Simulation summary

Task: estimate the BLYP result for rhombohedral Zr6ON3 [R3] (remark: doubtful: it includes the strain energy of another functional's geometry).
Answer: energy of mixing from Zr3O2 and Zr3N2 in the R-3c structure -13.70 meV/atom

Q: What does SCAN give for Zr3ON [R3c] (remark: doubtful: it includes the strain energy of another functional's geometry)?
A: The energy of mixing from Zr3O2 and Zr3N2 in the R-3c structure is -10.46 meV/atom.